Computed values

1. β-Si$_3$N$_4$, potassium atom occupying a silicon lattice site, net charge -3, off-centre K in the optimised geometry, akin to an interstitial with an adjacent vacancy: GGA-PBEsol (remark: its small supercell probably lowers the symmetry) closest K···N contact distance among N atoms adjacent to K or to its site before relaxation 2.42 Å, 2nd shortest K–N distance, counting neighbors of K and of its unrelaxed position 2.54 Å, distance r(K–N) to the 3rd–4th nearest N (counting atoms neighbouring K or its initial position) 2.61 Å, interatomic distance between K and the 5th nearest of the nitrogen atoms neighboring it or its starting position 4.14 Å